DFT results

## CoNi6Rh (space group P4/mmm)
r2SCAN results
reflectance (450 nm): 69 %
reflectance (550 nm): 68 %
reflectance (633 nm): 70 %
reflectance (650 nm): 69 %

## Y2Ni2Ir (space group C2/c)
r2SCAN results
reflectance (450 nm): 55 %
reflectance (550 nm): 57 %
reflectance (633 nm): 57 %
reflectance (650 nm): 57 %

## Cr2GaC (space group P63/mmc)
r2SCAN results
reflectance (450 nm): 43 %
reflectance (550 nm): 52 %
reflectance (633 nm): 52 %
reflectance (650 nm): 52 %

## Mg3TiIr4 (space group P4/mmm)
r2SCAN results
reflectance (450 nm): 53 %
reflectance (550 nm): 58 %
reflectance (633 nm): 53 %
reflectance (650 nm): 52 %

## IrCuZn (space group P3m1)
r2SCAN results
reflectance (450 nm): 63 %
reflectance (550 nm): 64 %
reflectance (633 nm): 63 %
reflectance (650 nm): 62 %

## CaPd4InSn2 (space group R-3m)
r2SCAN results
reflectance (450 nm): 42 %
reflectance (550 nm): 45 %
reflectance (633 nm): 52 %
reflectance (650 nm): 53 %

## Sr3LaSi8 (space group P-4m2)
r2SCAN results
reflectance (450 nm): 42 %
reflectance (550 nm): 46 %
reflectance (633 nm): 51 %
reflectance (650 nm): 52 %

## Mg2Ag3Ga (space group P2/m)
r2SCAN results
reflectance (450 nm): 75 %
reflectance (550 nm): 71 %
reflectance (633 nm): 70 %
reflectance (650 nm): 70 %

## La3Pt2Sn4 (space group C2/m)
r2SCAN results
reflectance (450 nm): 45 %
reflectance (550 nm): 49 %
reflectance (633 nm): 50 %
reflectance (650 nm): 50 %

## YPt4Au (space group F-43m)
r2SCAN results
reflectance (450 nm): 57 %
reflectance (550 nm): 57 %
reflectance (633 nm): 49 %
reflectance (650 nm): 49 %

## V4W5 (space group C2/m)
r2SCAN results
reflectance (450 nm): 55 %
reflectance (550 nm): 56 %
reflectance (633 nm): 59 %
reflectance (650 nm): 59 %

## Hf3In3Al2 (space group P-62m)
r2SCAN results
reflectance (450 nm): 53 %
reflectance (550 nm): 51 %
reflectance (633 nm): 52 %
reflectance (650 nm): 52 %

## V5W5Cr2 (space group C2/m)
r2SCAN results
reflectance (450 nm): 56 %
reflectance (550 nm): 58 %
reflectance (633 nm): 58 %
reflectance (650 nm): 58 %

## Sr4Pd3Si (space group Pmm2)
r2SCAN results
reflectance (450 nm): 38 %
reflectance (550 nm): 49 %
reflectance (633 nm): 48 %
reflectance (650 nm): 48 %

## La2RhIrGe4 (space group Amm2)
r2SCAN results
reflectance (450 nm): 41 %
reflectance (550 nm): 45 %
reflectance (633 nm): 48 %
reflectance (650 nm): 50 %

## WRh2Zn2 (space group Cmmm)
r2SCAN results
reflectance (450 nm): 65 %
reflectance (550 nm): 63 %
reflectance (633 nm): 64 %
reflectance (650 nm): 64 %

## SrCa2YAu4 (space group R-3m)
r2SCAN results
reflectance (450 nm): 34 %
reflectance (550 nm): 40 %
reflectance (633 nm): 64 %
reflectance (650 nm): 67 %

## TiCu4Al (space group Cmmm)
r2SCAN results
reflectance (450 nm): 50 %
reflectance (550 nm): 51 %
reflectance (633 nm): 53 %
reflectance (650 nm): 53 %

## BaPt5Sn3 (space group Cmcm)
r2SCAN results
reflectance (450 nm): 49 %
reflectance (550 nm): 54 %
reflectance (633 nm): 54 %
reflectance (650 nm): 54 %

## LaYAs2 (space group P4/mmm)
r2SCAN+rVV10 results
reflectance (450 nm): 35 %
reflectance (550 nm): 33 %
reflectance (633 nm): 35 %
reflectance (650 nm): 35 %

## TiMoC2 (space group R3m)
r2SCAN results
reflectance (450 nm): 48 %
reflectance (550 nm): 54 %
reflectance (633 nm): 61 %
reflectance (650 nm): 61 %

## ScTaIr6 (space group P4/mmm)
r2SCAN results
reflectance (450 nm): 58 %
reflectance (550 nm): 51 %
reflectance (633 nm): 51 %
reflectance (650 nm): 50 %

## NiRhGe (space group Pnma)
r2SCAN results
reflectance (450 nm): 48 %
reflectance (550 nm): 47 %
reflectance (633 nm): 53 %
reflectance (650 nm): 54 %

## Nb6MoNi (space group I4/mmm)
r2SCAN results
reflectance (450 nm): 60 %
reflectance (550 nm): 65 %
reflectance (633 nm): 68 %
reflectance (650 nm): 69 %